Y2PdGa in P21/m, monoclinic was studied in r2SCAN, where its bulk modulus B0 equals 74 GPa.

CuIn3As2Se2 in P-4m2, tetragonal was studied in r²SCAN+rVV10, where its bulk modulus B0 equals 62 GPa.

Within r2SCAN, Fe5Ni2Pt in I4/mmm is found to have a bulk modulus B0 of 191 GPa.

Within r2SCAN, AgSbSe2 in C2/c, monoclinic is found to have a bulk modulus B0 of 37 GPa.